Simulation summary

Task: estimate the r²SCAN ΔSCF result for the point defect As_Al in Al1 N1 (charge +2, atom: Al with 4 N at 1.86 to 1.97 Å, 3.2 Å from the defect) (remark: such values missed their lab check, which had only other elements).
Answer: ΔBE(Al 2p) vs. defect-free bulk 1.16 eV, Al 2p BE shift due to initial-state effects, relative to the perfect lattice 1.15 eV and final-state contribution to the Al 2p core-level shift relative to the perfect crystal 0.01 eV

Q: What does transition-state theory with Eckart tunneling on PW6B95-D3(BJ)//ωB97X-D3(BJ) give for the gas-phase abstraction WH2Cp2 + NH2 → WHCp2 + NH3 (remark: not checked against measurements; overstated, as the saddle lies below the reactants; strong spin-orbit coupling is left out)?
A: The log₁₀ of the rate coefficient in cm³ molecule⁻¹ s⁻¹ at 100 °C in the high-pressure limit is -11.1, the log₁₀ of the rate coefficient in cm³ molecule⁻¹ s⁻¹ at 200 °C in the high-pressure limit is -11.4, the log₁₀ of the rate coefficient in cm³ molecule⁻¹ s⁻¹ at 300 °C in the high-pressure limit is -11.5 and the log₁₀ of the rate coefficient in cm³ molecule⁻¹ s⁻¹ at 400 °C in the high-pressure limit is -11.5.

Q: What does r2SCAN meta-GGA give for an In atom (bonded to 6 O; 3.83 Å from the defect) at an O vacancy holding one H (charge -1; as H on metal; the missing O was bonded to 1 In, 1 Ga and 2 Zn; nearest metals In at 1.4 Å, In at 2.1 Å, In at 2.1 Å, Zn at 3.0 Å and Ga at 3.4 Å) in a-InGaZnO (In:Ga:Zn = 4:2:3) (remark: not checked against measurements; a learned potential made the glass; metals trap two of the electrons, and in HSE06 such forms are almost never as stable as charge +1; without the cell's charged background, about 0.2 eV higher per unit of positive charge; with the core hole its sign may differ)?
A: The initial-state In 1s core-level binding energy shift relative to the In average in the defect-free film is -0.18 eV and the In 1s binding energy shift in the initial-state approximation, relative to the same atom without the defect is -0.04 eV.

Task: estimate the DFT (PBEsol) result for a random distribution of interstitial carbon in Al1 Rh1 [Pm3̄m, No. 221] (11.8 per 100 lattice sites) (remark: a cell changed shape, which a film might not allow; not fully relaxed).
Answer: root-mean-square displacement of atoms from their ideal lattice positions 0.26 angstrom, largest principal strain against the perfect crystal at equal volume (in any cell, uncertain by up to 2 points) 8.6 %, mean coordination number (CN) of an interstitial with Al atoms 2.6 and mean coordination number (CN) of an interstitial with Rh atoms 3.4

Q: What does ωB97M-V//ωB97X-D3(BJ) give for the gas-phase ion-pair formation e⁻ + CF3CHF → CF3CF⁺ + H⁻ + e⁻ (parent molecule: 1,2,2,2-tetrafluoroethyl radical) (remark: not checked against measurements)?
A: The 0 K thermochemical limit for the reaction is 13.66 eV.

Task: estimate the B2GP-PLYP-D3(BJ)//ωB97X-D3(BJ) result for the gas-phase dissociative ionization e⁻ + Ru(tBu-dad) → Ru⁺ + tBu-dad + 2 e⁻ (tBu-dad: 1,4-di-tert-butyl-1,4-diazabutadiene) (remark: not checked against measurements; a ground state's spin is unsure; an atom's spin-orbit lowering may be too small).
Answer: 0 K thermochemical limit for the reaction 9.66 eV

Q: What does transition-state theory on optB88-vdW//r²SCAN+rVV10 give for MoOF4 adsorbed on β-Si₃N₄(0001) with surface group densities of 6.0 nm⁻² (OH) and 6.0 nm⁻² (NH) (1.50 nm² cell, gas at 10 Pa) (remark: not checked against measurements; includes a surface proton's move; the slab has a lower form)?
A: The base-10 logarithm of the equilibrium fractional coverage of the intact adsorbate at 250 °C, without reactions is -2.7.

Q: What does r2SCAN meta-GGA give for an O atom (bonded to 3 In and 1 Ga; 2.79 Å from the defect) at interstitial H (charge -1; as H on metal; nearest metals In at 1.8 Å, In at 2.2 Å, In at 2.5 Å, In at 3.0 Å and In at 3.1 Å) in amorphous indium gallium oxide with an atomic In:Ga ratio of 3:1 (remark: such values missed their lab check; a learned potential made the glass; usually not the lowest form at this charge)?
A: The ¹⁷O NMR quadrupolar coupling parameter C_Q is 2.67 MHz and the quadrupole asymmetry parameter η is 0.72.

Q: What does transition-state theory on r²SCAN+rVV10 give for the reaction [C5H6O2]H* + Hf(MeCp)2Me(OMe) → [C5H6O2]Hf(MeCp)2(OMe)* + CH4 (Hf(MeCp)2Me(OMe) = methoxo(methyl)bis(methylcyclopentadienyl)hafnium) at a full inhibitor layer of acetylacetone (enol) (bound by Hacac → C5H7O2* + ½ H2; 2.5 per nm²) on Ru(0001) (clean surface) (1.57 nm² cell, gas at 10 Pa) (remark: not checked against measurements; with estimated vibrations)?
A: The activation energy of the reaction from the adsorbed state, from the local Arrhenius slope at 250 °C is 1.18 eV, the log10 of the prefactor of the reaction from the adsorbed state in s⁻¹ at 250 °C is 10.5, the log10 of the first-order rate constant for reaction of the adsorbed species, in s⁻¹, at 250 °C is -0.9, the log10 of the reverse rate constant in s⁻¹ at 250 °C is -4.7, the Arrhenius activation energy for desorption of the gaseous product at 250 °C is 0.30 eV and the log₁₀ of the Arrhenius prefactor for desorption of the gaseous reaction product, in s⁻¹, at 250 °C is 15.3.

Task: estimate the PBE0-D3(BJ) result for the gas-phase reaction AgEt → AgH + C2H4 (remark: not checked against measurements).
Answer: ΔH_rxn at 298 K 99.9 kJ mol⁻¹ and reaction entropy at a temperature of 298 K and a pressure of 1 bar 127 J/(mol K)

Q: What does DD-PBE0 give for N on O's site in amorphous In-Ga-Zn oxide (In:Ga:Zn = 1:3:2) (at an O site originally bonded to Ga at 1.79 Å, Zn at 1.94 Å, Zn at 2.10 Å, In at 2.41 Å) (remark: a learned potential made the glass; not checked against measurements, and a related check on crystals missed; a single hole may be bound too weakly; one site in one model; includes a lasting rearrangement of the glass)?
A: The U_eff is -0.18 eV.

Task: estimate the B3LYP-D4/C-PCM result for the intermediate in the aqueous cleavage of the Si-Cl bond of Si(OH)3-Cl by acid hydrolysis with H3O⁺ (3 further explicit waters, etchant at 1 mol/L, associative path; at this point: adduct).
Answer: d(Si–Cl) for the bond to the leaving group 2.308 angstrom

Q: What does PBE0-D3(BJ)//ωB97X-D3(BJ) give for the gas-phase dissociative ionization e⁻ + Co(SiH3)(CO) → Co(CO) + SiH3⁺ + 2 e⁻ (remark: not checked against measurements)?
A: The 0 K thermochemical limit for the reaction is 10.96 eV.

Task: estimate the B2GP-PLYP-D3(BJ)//ωB97X-D3(BJ) result for the gas-phase dissociative electron attachment e⁻ + Rh(thd) → Rh + thd⁻ (thd: 2,2,6,6-tetramethyl-3,5-heptanedionato) (remark: not checked against measurements; a ground state's spin is unsure; an atom's spin-orbit lowering may be too small).
Answer: 0 K thermochemical limit for the reaction 0.52 eV

Q: What does HSE06//r²SCAN+rVV10 give for initially clean amorphous Al₂O₃ with 7.2 O atoms per nm² each replaced by 2 Cl (1.11 nm² cell) (remark: a rebuilt layer, which a real surface needn't reach; one patch of a glass that a learned potential made)?
A: The surface-modification-induced change in vacuum level relative to the electrostatic potential at the slab center is 1.87 eV.

Q: What does r2SCAN meta-GGA give for an additional F atom in a-Mo₂C (in one cell, at the highest saddle of the easiest endless path, with nearby atoms Mo 2.04, Mo 2.12, Mo 2.28, C 2.30, Mo 2.50, Mo 2.58 Å away) (remark: a learned potential made the glass)?
A: The Bader atomic charge q(F) is -0.81 e, the partial atomic volume Ω_F (rough estimate) is 7.8 Å³ and the maximum host-atom displacement (Mo atom) is 0.41 angstrom.

Q: What does r²SCAN on r²SCAN+rVV10 geometries give for the reaction Si-O + HBr → Si-Br + H-O of one molecule with one Si-O bond in phosphosilicate glass with one P to eight Si (modelled as Si32P4O74) (mean over 3 typical bonds) (remark: barely checked against measurements; the glass is a bond-switching model; probably about 0.2 eV too low, to judge by coupled cluster on molecules; at some sites the attacked bond doesn't fully break)?
A: The barrier height ΔE‡ relative to the infinitely separated molecule and glass is 2.19 eV and the barrier height from the molecule's lowest-energy configuration adjacent to the bond is 1.73 eV.

Task: estimate the HSE06 on r²SCAN geometries result for an O atom (bonded to 1 In, 1 Ga and 2 Zn; 2.64 Å from the defect) at interstitial H (charge -1; as a hydroxyl; nearest metals Ga at 2.3 Å, Ga at 2.4 Å, Zn at 2.4 Å, In at 2.6 Å and Zn at 2.7 Å) in amorphous InGaZnO₄ (remark: such values missed their lab check; a learned potential made the glass; it may ionize in a larger cell; metals trap two of the electrons, and in HSE06 such forms are almost never as stable as charge +1; includes a lasting rearrangement of the glass).
Answer: ¹⁷O NMR quadrupolar coupling parameter C_Q 3.16 MHz

Task: estimate the DD-r²SCAN result for the point defect Mn_Si in zincblende Si₀.₅Ge₀.₅ (an ordered alloy, net spin 2 μB at charge +1 and 3 μB at charge 0) (remark: may be a broken-symmetry spin state; the carrier changes its orbital on the way; such barriers missed their lab check, and real ones can be far lower).
Answer: Eb (Marcus), hole capture, q = 0 0.01 eV

Q: What does transition-state theory on r²SCAN+rVV10 give for a single Cu adatom on Ta(110) with W in a quarter of its top layer (remark: not checked against measurements; the added element's arrangement is assumed)?
A: The jump rate per path along the easiest diffusion direction at 25 °C is 3800 s⁻¹, the jump rate per path along the easiest diffusion direction at 100 °C is 210000 s⁻¹, the jump rate per path along the easiest diffusion direction at 250 °C is 1.9e+07 s⁻¹ and the jump rate per path along the easiest diffusion direction at 400 °C is 2.4e+08 s⁻¹.

Q: What does harmonic transition-state theory on r²SCAN+rVV10//rev-vdW-DF2 give for the elementary step CNH₂* → NH₂* + C* on CoSi₂(111) with Si termination (remark: the same calculation in rev-vdW-DF2 missed its lab check on barriers; the surface itself rearranges)?
A: The lg(k_rev/s⁻¹) at 300 °C, site-normalised, unit coverages is 1.0.

Task: estimate the ωB97M-V//ωB97X-D3(BJ) result for the reaction AlH(NH₂)₂(g) → AlH(NH₂)(g) + NH₂(g) (remark: not checked against measurements).
Answer: bond strength (BDE, 0 K) 4.69 eV

Q: What does r2SCAN meta-GGA give for InP (space group F-43m) doped with 6.1×10²⁰ cm⁻³ Si occupying 3.12% of the In sublattice (periodic array of neutral dopants, at the undoped r2SCAN+rVV10 lattice, no spin-orbit coupling) (remark: not checked against measurements)?
A: The ΔE of the lowest split CBM level (doped minus undoped) is -0.131 eV, the spectral weight of the lowest level formed by splitting of the conduction band edge Ec is 91 %, the ΔEC on doping, 2nd-lowest sublevel of the split edge is 0.534 eV and the spectral weight of the second-lowest level of the split conduction band edge is 7 %.

Task: estimate the transition-state theory on r²SCAN+rVV10 result for the reaction Mo(NMe2)4 → C8H23MoN4* + H* (by C-H scission; Mo(NMe2)4 = tetrakis(dimethylamido)molybdenum) at a full inhibitor layer of acetylacetone (enol) (bound by Hacac → C5H7O2* + ½ H2; 3.3 per nm²) on Mo(110) (clean surface) (1.54 nm² cell, gas at 10 Pa) (remark: not checked against measurements; an unconfirmed saddle; with estimated vibrations).
Answer: activation energy of the reaction from the adsorbed state, from the local Arrhenius slope at 250 °C 2.15 eV, log10 of the prefactor of the reaction from the adsorbed state in s⁻¹ at 250 °C 9.4, log10 of the first-order rate constant for reaction of the adsorbed species, in s⁻¹, at 250 °C -11.3 and log10 of the probability of reaction per gas-surface collision at 250 °C -24.0